First-principles data

CH$_3$N(CH$_3$)CH$_2$C(CH$_2$)O* → CH$_3$N(CH$_3$)CHC(CH$_2$)O* + H* on the Ni/Si-terminated NiSi(010) surface (lattice parameters b < a < c) by RPBE//rev-vdW-DF2 (remark: not checked against measurements) => surface reaction energy ΔE, each adsorbate in its own cell -0.54 eV
reaction AlH2(dmap)* → AlH2* + dmap* on Al/Cu-terminated θ-CuAl2(101), dmap: 1-dimethylamino-2-propoxide by optB88-vdW//rev-vdW-DF2 (remark: this method puts whole depositions too far uphill; a bond is so stretched that an adsorbate may be little more than its pieces) => surface reaction energy ΔE, each adsorbate in its own cell 0.29 eV
conversion of Hf(N(CH$_3$)$_2$)2(NH$_3$)* to Hf(N(CH$_3$)$_2$)2* + NH$_3$* on the Hf/N-terminated (100) facet of HfN by rev-vdW-DF2 (remark: this method puts whole depositions too far uphill) => surface reaction energy ΔE, each adsorbate in its own cell -0.05 eV
SiI$_3$CH$_2$CHCH$_2$(a) → CH$_2$CHCH$_2$(a) + SiI$_3$(a), CoSi$_2$(110), Co/Si termination by rev-vdW-DF2 (remark: not checked against measurements) => surface reaction energy ΔE, each adsorbate in its own cell -0.84 eV
the reaction CHNH2* → CHNH* + H* on Al/Ru-terminated RuAl(110) by rev-vdW-DF2 (remark: not checked against measurements) => surface reaction energy ΔE, each adsorbate in its own cell -0.70 eV
SiH$_3$SiHSiH$_3$–H bond-breaking step Si$_3$H$_8$* → SiH$_3$SiHSiH$_3$* + H* on Si-terminated Mo$_3$Si(110) with 3.7 PF$_3$ nm⁻² preadsorbed, simulation cell of 1.35 nm² in the surface plane by RPBE//rev-vdW-DF2 (remark: not checked against measurements; the layer rearranges into a higher form than its reference, and a lower one may exist) => surface reaction energy ΔE, each adsorbate in its own cell -0.29 eV
reaction SiBr* → Br* + Si* on Si-terminated ZrSi2(021) (axes c < a < b) by RPBE//rev-vdW-DF2 (remark: not checked against measurements) => surface reaction energy ΔE, each adsorbate in its own cell -0.21 eV
the reaction (CH3)3CN* → CH3C(CH2)(CH3)N* + H* on Si-terminated tetragonal MoSi2(112) precovered with 7.3 N per nm², 1.24 nm² cell by r²SCAN+rVV10//rev-vdW-DF2 (remark: not checked against measurements; the surface itself rearranges; an adsorbed state may be short-lived; the layer rearranges into a higher form than its reference, and a lower one may exist; the layer has a lower arrangement that the search missed; may include a further rebuilding of the surface) => surface reaction energy ΔE, each adsorbate in its own cell -0.69 eV
silanol-terminated SiO$_2$(101) in the α-cristobalite structure, α$_{OH}$ = 4.9 OH/nm² (single silanols only), reaction O-Hf(NEt2)3* + H → O-Hf(NEt2)2* + HNEt2 (ligand's removal by a hydrogen atom; following O-H* + Hf(NEt2)4 → O-Hf(NEt2)3* + HNEt2; the grafted Hf is bonded to one O and one OH of the surface), 1.63 nm² slab cell by RPBE//r²SCAN+rVV10 (remark: not checked against measurements) => energy change on going from the separated reactants to the separated products -1.33 eV, E$_{rxn}$ with the gaseous product still adsorbed, relative to the separated reactants -0.74 eV, ΔE$_{des}$ of the gaseous product -0.59 eV
the reaction Al(hfac)* → Al* + hfac* on Cu(111), hfac: hexafluoroacetylacetonate by RPBE//rev-vdW-DF2 (remark: this method puts whole depositions too far uphill) => surface reaction energy ΔE, each adsorbate in its own cell 2.89 eV
the reaction AlI2* + CuI* → AlI3* + Cu* on Al/Cu-terminated η2-CuAl(001) (axes b < c < a) by RPBE//rev-vdW-DF2 (remark: this method puts whole depositions too far uphill) => surface reaction energy ΔE, each adsorbate in its own cell 0.33 eV
ring opening of adsorbed cyclo[C(O)CCHCH$_2$CHCCH$_2$CH$_2$] to CCHCH$_2$CHCCH$_2$CH$_2$CO* on Pt(111) by RPBE//rev-vdW-DF2 (remark: not checked against measurements) => surface reaction energy ΔE, each adsorbate in its own cell -0.85 eV
the reaction cyclo[CH2CH2CH2CH2CH2]* → cyclo[CH2CH2CH2CH2CH]* + H* on Ir(100) by RPBE//rev-vdW-DF2 (remark: not checked against measurements) => surface reaction energy ΔE, each adsorbate in its own cell -0.13 eV
(110) surface of silicon with every outermost atom terminated by a single hydrogen atom, etch step (*Si)(*SiH)2SiH + F2(g) → (*Si)(*SiH)SiHF + *SiHF (F2 breaking the Si-Si chain bond), periodic slab with a lateral area of 1.25 nm² by HSE06-D3(BJ)//r²SCAN+rVV10 with a CCSD(T) cluster correction (remark: not checked against measurements; the molecule's second half may instead land elsewhere or escape) => E(product) − E(separated reactants) -6.92 eV
pristine GaAs(110), etch step ClF3(g) → ClF (on 1 As) + 2 F (each on 1 Ga) (ClF3 breaking its Cl-F bond), periodic slab with a lateral area of 1.35 nm² by rev-vdW-DF2//r²SCAN+rVV10 (remark: not checked against measurements; a lower product lies off this path) => E(product) − E(separated reactants) -4.00 eV
reaction SiH3CH3* → CH3* + SiH3* on Si-terminated PtSi(011) (axes b < a < c) precovered with 5.1 F per nm², simulation cell of 1.58 nm² in the surface plane by optB88-vdW//rev-vdW-DF2 (remark: not checked against measurements; it may split as it lands; the surface itself rearranges; the layer rearranges into a higher form than its reference, and a lower one may exist) => surface reaction energy ΔE, each adsorbate in its own cell 0.02 eV
H/Ge(100)-(2×1) with H-Ge-Ge-H dimers, etch step (*Ge)2(*GeH)Ge• + FNO(g) → (*Ge)2(*GeH)GeF + NO(g) (the dangling bond taking F from FNO), periodic slab with a lateral area of 1.28 nm² by HSE06-D3(BJ)//r²SCAN+rVV10 with a ωB97M-V cluster correction (remark: not checked against measurements) => ΣE(isolated products) − ΣE(isolated reactants) -2.20 eV, energy of reaction from infinitely separated reactants to surface-bound products prior to desorption -2.38 eV, E$_{des}$ of the gaseous product 0.18 eV
clean AlAs(110), reaction Mg (adatom) + Al (top layer) → Mg (top layer) + Al (adatom) (an adatom's exchange into the top layer), 1.36 nm² cell by RPBE//r²SCAN+rVV10 (remark: not checked against measurements) => reaction energy, E(products) − E(reactants) 0.12 eV
2×1 reconstruction of the clean Si(001) surface, reaction Al (adatom) + Si (top layer) → Al (top layer) + Si (adatom) (an adatom's exchange into the top layer), 2.36 nm² slab cell by RPBE//r²SCAN+rVV10 (remark: not checked against measurements; its electronic state is in doubt) => reaction energy, E(products) − E(reactants) 0.53 eV
amorphous Al2O3 with 7.2 F per nm², etch step *AlF + *O + HF(g) + HF(g) → *AlF-F + *O-H + HF(g) (HF splitting its H-F bond over AlF and O, with a second HF as the proton's relay), at a site with one Al that starts bonded to F at 1.78, O at 1.80, O at 1.88, O at 1.88 and O at 1.88 Å, 1.11 nm² cell by RPBE//r²SCAN+rVV10 (remark: not checked against measurements; one patch of a glass that a learned potential made; one site of one small amorphous model; other bonds change too; the surface is metastable, as it has a lower form) => ΔE on going from isolated reactants to isolated products at the preferred site among those tested -1.26 eV
bare TaC(100), etch step XeF2(g) → 2 F (each on 1 Ta) + Xe (on 1 Ta) (XeF2 breaking its Xe-F bond), 1.29 nm² cell by RPBE//r²SCAN+rVV10 (remark: not checked against measurements) => E(product) − E(separated reactants) -6.66 eV
SnO$_2$ in non-crystalline form, reaction Sn-O + NH3 → Sn-NH2 + H-O of one molecule with one Sn-O bond, at a typical 2.07 Å bond making Sn–O–Sn angles of 113° and 128°, target Sn bonded to 5 O, leaving O to 3 Sn by r²SCAN on r²SCAN+rVV10 geometries (remark: the same calculation in r2SCAN+rVV10 missed its lab check on reaction energies; a learned potential made the glass; other bonds change too; the search is unsure in glasses with a metal; the attacked bond doesn't fully break; includes a lasting rearrangement of the glass) => E(product) − E(empty glass) − E(free molecule) 2.19 eV
step CH$_3$OH* + O* → CH$_3$O* + OH* on Mo(110) with a preadsorbed O coverage of 6.2 nm⁻², simulation cell of 1.12 nm² in the surface plane by RPBE//rev-vdW-DF2 (remark: not checked against measurements) => surface reaction energy ΔE, each adsorbate in its own cell -0.31 eV
Ru(0001) with 1.0 I per nm² on its terrace, etch step *Ru + *I → RuI(g) (the Ru is an adatom, and takes I from the terrace), 1.01 nm² cell by rev-vdW-DF2//r²SCAN+rVV10 (remark: not checked against measurements; its electronic state is in doubt; the open-shell product is less sure) => reaction energy with the separated products as the final state 6.28 eV, energy change on desorption of the gaseous product 5.86 eV